Simulation summary

* formation of MoO(OH)Cl₃ from MoO₂Cl₂ and HCl via gas-phase addition: transition-state theory with Eckart tunneling on PBE0-D3(BJ)//ωB97X-D3(BJ) (remark: not checked against measurements; part of the path wasn't followed, so the barrier may be higher; may be far slower at low pressure) log10 k at 100 °C (high-pressure limit, k in cm³ molecule⁻¹ s⁻¹) -20.9, log10 k at 200 °C (high-pressure limit, k in cm³ molecule⁻¹ s⁻¹) -19.4, log10 k at 300 °C (high-pressure limit, k in cm³ molecule⁻¹ s⁻¹) -18.3, log10 k at 400 °C (high-pressure limit, k in cm³ molecule⁻¹ s⁻¹) -17.5
* gas-phase reaction MoOF4 + Si(NH2)4 → Mo(NHSi(NH2)3)(OH)F4, second reactant: a molecular model of an amino group; surface modeled: silicon nitride: transition-state theory with Eckart tunneling on ωB97M-V//ωB97X-D3(BJ) (remark: not checked against measurements; another of the model's groups binds in the highest saddle, which may lie too low; part of the path wasn't followed, so the barrier may be higher) log10 k at 100 °C (high-pressure limit, k in cm³ molecule⁻¹ s⁻¹) -28.8, log10 k at 200 °C (high-pressure limit, k in cm³ molecule⁻¹ s⁻¹) -26.1, log10 k at 300 °C (high-pressure limit, k in cm³ molecule⁻¹ s⁻¹) -24.4, log10 k at 400 °C (high-pressure limit, k in cm³ molecule⁻¹ s⁻¹) -23.1
* gas-phase reaction of TiCl₄ with (CH₃)₃CNH₂ to form Ti((CH₃)₃CNH)Cl₃ by proton transfer and HCl elimination: transition-state theory with Eckart tunneling on ωB97M-V//ωB97X-D3(BJ) (remark: this method missed its lab check on rates) log10 k at 100 °C (high-pressure limit, k in cm³ molecule⁻¹ s⁻¹) -22.5, log10 k at 200 °C (high-pressure limit, k in cm³ molecule⁻¹ s⁻¹) -20.9, log10 k at 300 °C (high-pressure limit, k in cm³ molecule⁻¹ s⁻¹) -19.8, log10 k at 400 °C (high-pressure limit, k in cm³ molecule⁻¹ s⁻¹) -19.0
* gas-phase silylation reaction SiH₂I₂ + SiH₄ → SiH₃SiH₂I + HI: transition-state theory with Eckart tunneling on PBE0-D3(BJ)//ωB97X-D3(BJ) (remark: not checked against measurements) log10 k at 100 °C (high-pressure limit, k in cm³ molecule⁻¹ s⁻¹) -37.4, log10 k at 200 °C (high-pressure limit, k in cm³ molecule⁻¹ s⁻¹) -32.2, log10 k at 300 °C (high-pressure limit, k in cm³ molecule⁻¹ s⁻¹) -28.7, log10 k at 400 °C (high-pressure limit, k in cm³ molecule⁻¹ s⁻¹) -26.2
* gas-phase reaction Hf(CH3O)3Cp + SiH3NHSiH3 → Hf(N(SiH3)2)(CH3O)3 + CpH, second reactant: a molecular model of an imide bridge; surface modeled: silicon nitride: transition-state theory with Eckart tunneling on PBE0-D3(BJ)//ωB97X-D3(BJ) (remark: not checked against measurements) log10 k at 100 °C (high-pressure limit, k in cm³ molecule⁻¹ s⁻¹) -28.8, log10 k at 200 °C (high-pressure limit, k in cm³ molecule⁻¹ s⁻¹) -26.2, log10 k at 300 °C (high-pressure limit, k in cm³ molecule⁻¹ s⁻¹) -24.5, log10 k at 400 °C (high-pressure limit, k in cm³ molecule⁻¹ s⁻¹) -23.3
* IrCl(CO)₂ + SiH₂Cl₂ → Ir(SiH₂Cl)Cl₂(CO)₂ (gas phase, oxidative addition): transition-state theory with Eckart tunneling on CCSD(T)//ωB97X-D3(BJ) (remark: the same calculation in ωB97M-V missed its lab check on rates; overstated, as the saddle lies below the reactants; may be far slower at low pressure; its basis overbinds saddles with such heavy atoms, so the barrier is probably too low) log10 k at 100 °C (high-pressure limit, k in cm³ molecule⁻¹ s⁻¹) -12.2, log10 k at 200 °C (high-pressure limit, k in cm³ molecule⁻¹ s⁻¹) -13.0, log10 k at 300 °C (high-pressure limit, k in cm³ molecule⁻¹ s⁻¹) -13.4, log10 k at 400 °C (high-pressure limit, k in cm³ molecule⁻¹ s⁻¹) -13.7
* gas-phase protolysis Rh(C2H4)2Cp + HI → Rh(C2H4)2I + CpH: transition-state theory with Eckart tunneling on ωB97M-V//ωB97X-D3(BJ) (remark: this method missed its lab check on rates) log10 k at 100 °C (high-pressure limit, k in cm³ molecule⁻¹ s⁻¹) -24.4, log10 k at 200 °C (high-pressure limit, k in cm³ molecule⁻¹ s⁻¹) -22.2, log10 k at 300 °C (high-pressure limit, k in cm³ molecule⁻¹ s⁻¹) -20.7, log10 k at 400 °C (high-pressure limit, k in cm³ molecule⁻¹ s⁻¹) -19.7
* gas-phase protolysis Rh(acac)3 + HI → Rh(acac)2I + Hacac, Hacac: acetylacetone (enol), acac: acetylacetonate: transition-state theory with Eckart tunneling on r2SCAN-D4//ωB97X-D3(BJ) (remark: the same calculation in ωB97M-V missed its lab check on rates) log10 k at 100 °C (high-pressure limit, k in cm³ molecule⁻¹ s⁻¹) -23.8, log10 k at 200 °C (high-pressure limit, k in cm³ molecule⁻¹ s⁻¹) -21.6, log10 k at 300 °C (high-pressure limit, k in cm³ molecule⁻¹ s⁻¹) -20.1, log10 k at 400 °C (high-pressure limit, k in cm³ molecule⁻¹ s⁻¹) -19.1
* the gas-phase ligand exchange AlH(CH3)2 + BCl3 → AlH(CH3)Cl + BCl2CH3: transition-state theory with Eckart tunneling on CCSD(T)//ωB97X-D3(BJ) (remark: not checked against measurements; overstated, as the saddle lies below the reactants) log10 k at 100 °C (high-pressure limit, k in cm³ molecule⁻¹ s⁻¹) -16.6, log10 k at 200 °C (high-pressure limit, k in cm³ molecule⁻¹ s⁻¹) -16.2, log10 k at 300 °C (high-pressure limit, k in cm³ molecule⁻¹ s⁻¹) -15.9, log10 k at 400 °C (high-pressure limit, k in cm³ molecule⁻¹ s⁻¹) -15.6
* homogeneous gas reaction in which SiF₄ and AlH₃ swap ligands to yield SiHF₃ and AlH₂F: transition-state theory with Eckart tunneling on PW6B95-D3(BJ)//ωB97X-D3(BJ) (remark: not checked against measurements; overstated, as the saddle lies below the reactants) log10 k at 100 °C (high-pressure limit, k in cm³ molecule⁻¹ s⁻¹) -11.6, log10 k at 200 °C (high-pressure limit, k in cm³ molecule⁻¹ s⁻¹) -11.8, log10 k at 300 °C (high-pressure limit, k in cm³ molecule⁻¹ s⁻¹) -12.0, log10 k at 400 °C (high-pressure limit, k in cm³ molecule⁻¹ s⁻¹) -12.0
* the gas-phase ligand exchange GeH4 + Zn(C2H5)2 → GeH3CH2CH3 + ZnH(C2H5): transition-state theory with Eckart tunneling on r2SCAN-D4//ωB97X-D3(BJ) (remark: not checked against measurements) log10 k at 100 °C (high-pressure limit, k in cm³ molecule⁻¹ s⁻¹) -33.4, log10 k at 200 °C (high-pressure limit, k in cm³ molecule⁻¹ s⁻¹) -29.3, log10 k at 300 °C (high-pressure limit, k in cm³ molecule⁻¹ s⁻¹) -26.5, log10 k at 400 °C (high-pressure limit, k in cm³ molecule⁻¹ s⁻¹) -24.6
* the gas-phase reaction SiCl3(CH2CH2CH3) + Si(OCH3)(OSiH3)3 → Si(OSiH3)3(OSiCl2(CH2CH2CH3)) + CH3Cl, second reactant: a molecular model of a methoxy group; surface modeled: silica: transition-state theory with Eckart tunneling on PW6B95-D3(BJ)//ωB97X-D3(BJ) (remark: not checked against measurements) log10 k at 100 °C (high-pressure limit, k in cm³ molecule⁻¹ s⁻¹) -47.9, log10 k at 200 °C (high-pressure limit, k in cm³ molecule⁻¹ s⁻¹) -41.5, log10 k at 300 °C (high-pressure limit, k in cm³ molecule⁻¹ s⁻¹) -37.2, log10 k at 400 °C (high-pressure limit, k in cm³ molecule⁻¹ s⁻¹) -34.1
* gas-phase ligand exchange MoO2(acac)2 + Si2H6 → MoH(O)2(acac) + CH3C(O)CHC(CH3)OSiH2SiH3, acac: acetylacetonate: transition-state theory with Eckart tunneling on ωB97M-V//ωB97X-D3(BJ) (remark: not checked against measurements; part of the path wasn't followed, so the barrier may be higher) log10 k at 100 °C (high-pressure limit, k in cm³ molecule⁻¹ s⁻¹) -33.7, log10 k at 200 °C (high-pressure limit, k in cm³ molecule⁻¹ s⁻¹) -29.8, log10 k at 300 °C (high-pressure limit, k in cm³ molecule⁻¹ s⁻¹) -27.2, log10 k at 400 °C (high-pressure limit, k in cm³ molecule⁻¹ s⁻¹) -25.4
* formation of MoO(SiH₃)(OH)F₂ from MoO₂F₂ and SiH₄ via gas-phase addition: transition-state theory with Eckart tunneling on r2SCAN-D4//ωB97X-D3(BJ) (remark: not checked against measurements; may be far slower at low pressure) log10 k at 100 °C (high-pressure limit, k in cm³ molecule⁻¹ s⁻¹) -33.8, log10 k at 200 °C (high-pressure limit, k in cm³ molecule⁻¹ s⁻¹) -29.5, log10 k at 300 °C (high-pressure limit, k in cm³ molecule⁻¹ s⁻¹) -26.6, log10 k at 400 °C (high-pressure limit, k in cm³ molecule⁻¹ s⁻¹) -24.5
* the gas-phase reaction Hf(CH3CH(CH3)O)4 + SiH3OH → Hf(CH3CH(CH3)O)3(OSiH3) + CH3CH(CH3)OH, second reactant: a molecular model of a lone silanol, in its smallest model; surface modeled: silica: transition-state theory with Eckart tunneling on ωB97M-V//ωB97X-D3(BJ) (remark: not checked against measurements; overstated, as the saddle lies below the reactants) log10 k at 100 °C (high-pressure limit, k in cm³ molecule⁻¹ s⁻¹) -11.6, log10 k at 200 °C (high-pressure limit, k in cm³ molecule⁻¹ s⁻¹) -12.8, log10 k at 300 °C (high-pressure limit, k in cm³ molecule⁻¹ s⁻¹) -13.5, log10 k at 400 °C (high-pressure limit, k in cm³ molecule⁻¹ s⁻¹) -14.0
* reaction of HfCl₄ with H₂O₂ to form Hf(OOH)Cl₃ and HCl in the gas phase: transition-state theory with Eckart tunneling on PW6B95-D3(BJ)//ωB97X-D3(BJ) (remark: the same calculation in ωB97M-V missed its lab check on rates) log10 k at 100 °C (high-pressure limit, k in cm³ molecule⁻¹ s⁻¹) -14.7, log10 k at 200 °C (high-pressure limit, k in cm³ molecule⁻¹ s⁻¹) -14.5, log10 k at 300 °C (high-pressure limit, k in cm³ molecule⁻¹ s⁻¹) -14.4, log10 k at 400 °C (high-pressure limit, k in cm³ molecule⁻¹ s⁻¹) -14.3
* the gas-phase addition MoO2I2 + SiH4 → MoO(SiH3)(OH)I2: transition-state theory with Eckart tunneling on CCSD(T)//ωB97X-D3(BJ) (remark: not checked against measurements; may be far slower at low pressure; its basis overbinds saddles with such heavy atoms, so the barrier is probably too low) log10 k at 100 °C (high-pressure limit, k in cm³ molecule⁻¹ s⁻¹) -37.1, log10 k at 200 °C (high-pressure limit, k in cm³ molecule⁻¹ s⁻¹) -32.2, log10 k at 300 °C (high-pressure limit, k in cm³ molecule⁻¹ s⁻¹) -28.9, log10 k at 400 °C (high-pressure limit, k in cm³ molecule⁻¹ s⁻¹) -26.5
* formation of W(OH)₂F₄ from WOF₄ and H₂O via gas-phase addition: transition-state theory with Eckart tunneling on PW6B95-D3(BJ)//ωB97X-D3(BJ) (ωB97X-V for some structures) (remark: not checked against measurements; may be far slower at low pressure) log10 k at 100 °C (high-pressure limit, k in cm³ molecule⁻¹ s⁻¹) -22.4, log10 k at 200 °C (high-pressure limit, k in cm³ molecule⁻¹ s⁻¹) -20.6, log10 k at 300 °C (high-pressure limit, k in cm³ molecule⁻¹ s⁻¹) -19.3, log10 k at 400 °C (high-pressure limit, k in cm³ molecule⁻¹ s⁻¹) -18.3
* the gas-phase oxygen transfer MoO2I2 + CO → MoOI2 + CO2: transition-state theory with Eckart tunneling on PBE0-D3(BJ)//ωB97X-D3(BJ) (remark: the same calculation in ωB97M-V missed its lab check on rates; needs a change of spin, so may be far slower) log10 of the singlet-channel high-pressure limiting rate coefficient in cm³ molecule⁻¹ s⁻¹ at 100 °C -27.2, log10 of the singlet-channel high-pressure limiting rate coefficient in cm³ molecule⁻¹ s⁻¹ at 200 °C -24.3, log10 of the singlet-channel high-pressure limiting rate coefficient in cm³ molecule⁻¹ s⁻¹ at 300 °C -22.5, log10 of the singlet-channel high-pressure limiting rate coefficient in cm³ molecule⁻¹ s⁻¹ at 400 °C -21.1
* reaction of WCl₅ with HCOOH to form W(HCOO)Cl₄ and HCl in the gas phase: transition-state theory with Eckart tunneling on ωB97M-V//ωB97X-D3(BJ) (remark: this method missed its lab check on rates; strong spin-orbit coupling is left out) log10 k at 100 °C (high-pressure limit, k in cm³ molecule⁻¹ s⁻¹) -14.1, log10 k at 200 °C (high-pressure limit, k in cm³ molecule⁻¹ s⁻¹) -13.9, log10 k at 300 °C (high-pressure limit, k in cm³ molecule⁻¹ s⁻¹) -13.8, log10 k at 400 °C (high-pressure limit, k in cm³ molecule⁻¹ s⁻¹) -13.7
* the gas-phase oxidative addition IrCl(CO)3 + Si2H6 → Ir(SiH3)2Cl(CO)3: transition-state theory with Eckart tunneling on PBE0-D3(BJ)//ωB97X-D3(BJ) (remark: the same calculation in ωB97M-V missed its lab check on rates; may be far slower at low pressure) log10 k at 100 °C (high-pressure limit, k in cm³ molecule⁻¹ s⁻¹) -19.9, log10 k at 200 °C (high-pressure limit, k in cm³ molecule⁻¹ s⁻¹) -18.8, log10 k at 300 °C (high-pressure limit, k in cm³ molecule⁻¹ s⁻¹) -18.1, log10 k at 400 °C (high-pressure limit, k in cm³ molecule⁻¹ s⁻¹) -17.5
* RhCl(CO)₂ + CH₄ → RhH(CH₃)Cl(CO)₂ (gas phase, oxidative addition): transition-state theory with Eckart tunneling on PW6B95-D3(BJ)//ωB97X-D3(BJ) (remark: the same calculation in ωB97M-V missed its lab check on rates; may be far slower at low pressure) log10 k at 100 °C (high-pressure limit, k in cm³ molecule⁻¹ s⁻¹) -23.6, log10 k at 200 °C (high-pressure limit, k in cm³ molecule⁻¹ s⁻¹) -21.3, log10 k at 300 °C (high-pressure limit, k in cm³ molecule⁻¹ s⁻¹) -19.7, log10 k at 400 °C (high-pressure limit, k in cm³ molecule⁻¹ s⁻¹) -18.6
* gas-phase reaction of TaCl₅ with (CH₃)₃CNH₂ to form Ta((CH₃)₃CNH)Cl₄ by proton transfer and HCl elimination: transition-state theory with Eckart tunneling on ωB97M-V//ωB97X-D3(BJ) (remark: this method missed its lab check on rates) log10 k at 100 °C (high-pressure limit, k in cm³ molecule⁻¹ s⁻¹) -19.4, log10 k at 200 °C (high-pressure limit, k in cm³ molecule⁻¹ s⁻¹) -18.5, log10 k at 300 °C (high-pressure limit, k in cm³ molecule⁻¹ s⁻¹) -17.9, log10 k at 400 °C (high-pressure limit, k in cm³ molecule⁻¹ s⁻¹) -17.4
* the gas-phase addition MoO2I2 + NH3 → MoO(NH2)(OH)I2: transition-state theory with Eckart tunneling on r2SCAN-D4//ωB97X-D3(BJ) (remark: not checked against measurements; may be far slower at low pressure) log10 k at 100 °C (high-pressure limit, k in cm³ molecule⁻¹ s⁻¹) -25.6, log10 k at 200 °C (high-pressure limit, k in cm³ molecule⁻¹ s⁻¹) -23.1, log10 k at 300 °C (high-pressure limit, k in cm³ molecule⁻¹ s⁻¹) -21.4, log10 k at 400 °C (high-pressure limit, k in cm³ molecule⁻¹ s⁻¹) -20.2
* gas-phase abstraction Al(CH3CH(CH3)O)(CH3)2 + CH3 → Al(CH3CH(CH2)O)(CH3)2 + CH4: transition-state theory with Eckart tunneling on ωB97M-V//ωB97X-D3(BJ) log10 k at 100 °C (high-pressure limit, k in cm³ molecule⁻¹ s⁻¹) -20.4, log10 k at 200 °C (high-pressure limit, k in cm³ molecule⁻¹ s⁻¹) -19.2, log10 k at 300 °C (high-pressure limit, k in cm³ molecule⁻¹ s⁻¹) -18.3, log10 k at 400 °C (high-pressure limit, k in cm³ molecule⁻¹ s⁻¹) -17.6
* gas-phase protolysis Pt(CH3)3Cp + HCl → Pt(CH3)2CpCl + CH4: transition-state theory with Eckart tunneling on PW6B95-D3(BJ)//ωB97X-D3(BJ) (remark: the same calculation in ωB97M-V missed its lab check on rates) log10 k at 100 °C (high-pressure limit, k in cm³ molecule⁻¹ s⁻¹) -31.0, log10 k at 200 °C (high-pressure limit, k in cm³ molecule⁻¹ s⁻¹) -27.4, log10 k at 300 °C (high-pressure limit, k in cm³ molecule⁻¹ s⁻¹) -25.1, log10 k at 400 °C (high-pressure limit, k in cm³ molecule⁻¹ s⁻¹) -23.4
* reaction of GeCl₄ with HI to form GeCl₃I and HCl in the gas phase: transition-state theory with Eckart tunneling on CCSD(T)//ωB97X-D3(BJ) (remark: the same calculation in ωB97M-V missed its lab check on rates; its basis overbinds saddles with such heavy atoms, so the barrier is probably too low) log10 k at 100 °C (high-pressure limit, k in cm³ molecule⁻¹ s⁻¹) -33.7, log10 k at 200 °C (high-pressure limit, k in cm³ molecule⁻¹ s⁻¹) -29.3, log10 k at 300 °C (high-pressure limit, k in cm³ molecule⁻¹ s⁻¹) -26.4, log10 k at 400 °C (high-pressure limit, k in cm³ molecule⁻¹ s⁻¹) -24.3
* the gas-phase silylation SiH3N(CH3)2 + SiH2Cl2 → CH3N(CH3)SiH2SiHCl2 + H2: transition-state theory with Eckart tunneling on r2SCAN-D4//ωB97X-D3(BJ) (remark: not checked against measurements) log10 k at 100 °C (high-pressure limit, k in cm³ molecule⁻¹ s⁻¹) -41.7, log10 k at 200 °C (high-pressure limit, k in cm³ molecule⁻¹ s⁻¹) -36.2, log10 k at 300 °C (high-pressure limit, k in cm³ molecule⁻¹ s⁻¹) -32.5, log10 k at 400 °C (high-pressure limit, k in cm³ molecule⁻¹ s⁻¹) -29.9
* gas-phase reaction Ru(chd)(CO)2 + B(OH)(OSiH3)2 → RuH(OB(OSiH3)2)(chd)(CO)2, second reactant: a molecular model of boron's hydroxyl; surface modeled: silica; chd: 1,3-cyclohexadiene: transition-state theory with Eckart tunneling on r2SCAN-D4//ωB97X-D3(BJ) (remark: not checked against measurements) log10 k at 100 °C (high-pressure limit, k in cm³ molecule⁻¹ s⁻¹) -25.2, log10 k at 200 °C (high-pressure limit, k in cm³ molecule⁻¹ s⁻¹) -23.4, log10 k at 300 °C (high-pressure limit, k in cm³ molecule⁻¹ s⁻¹) -22.2, log10 k at 400 °C (high-pressure limit, k in cm³ molecule⁻¹ s⁻¹) -21.3
* gas-phase reaction MoOF4 + Si(NH2)(OSiH3)3 → Mo(OSi(OSiH3)3)(NH2)F4, second reactant: a molecular model of an amino group on oxide; surface modeled: silicon oxynitride: transition-state theory with Eckart tunneling on ωB97M-V//ωB97X-D3(BJ) (remark: not checked against measurements) log10 k at 100 °C (high-pressure limit, k in cm³ molecule⁻¹ s⁻¹) -29.5, log10 k at 200 °C (high-pressure limit, k in cm³ molecule⁻¹ s⁻¹) -26.8, log10 k at 300 °C (high-pressure limit, k in cm³ molecule⁻¹ s⁻¹) -25.0, log10 k at 400 °C (high-pressure limit, k in cm³ molecule⁻¹ s⁻¹) -23.7
* gas-phase reaction Hf(CH3O)3Cp + HOSiH2OSiH2OH → Hf(OSiH2OSiH2OH)(CH3O)3 + CpH, second reactant: a molecular model of a pair of neighbouring silanols; surface modeled: silica: transition-state theory with Eckart tunneling on PBE0-D3(BJ)//ωB97X-D3(BJ) (remark: not checked against measurements; a proton relay through the neighboring OH wasn't searched, and can be far lower; another of the model's groups binds in the highest saddle, which may lie too low) log10 k at 100 °C (high-pressure limit, k in cm³ molecule⁻¹ s⁻¹) -16.3, log10 k at 200 °C (high-pressure limit, k in cm³ molecule⁻¹ s⁻¹) -16.5, log10 k at 300 °C (high-pressure limit, k in cm³ molecule⁻¹ s⁻¹) -16.5, log10 k at 400 °C (high-pressure limit, k in cm³ molecule⁻¹ s⁻¹) -16.5
* homogeneous gas reaction in which PtCl₂(CO)₂ and SiH₂Cl₂ swap ligands to yield PtHCl(CO)₂ and SiHCl₃: transition-state theory with Eckart tunneling on CCSD(T)//ωB97X-D3(BJ) (remark: not checked against measurements; its basis overbinds saddles with such heavy atoms, so the barrier is probably too low) log10 k at 100 °C (high-pressure limit, k in cm³ molecule⁻¹ s⁻¹) -30.3, log10 k at 200 °C (high-pressure limit, k in cm³ molecule⁻¹ s⁻¹) -27.1, log10 k at 300 °C (high-pressure limit, k in cm³ molecule⁻¹ s⁻¹) -25.0, log10 k at 400 °C (high-pressure limit, k in cm³ molecule⁻¹ s⁻¹) -23.5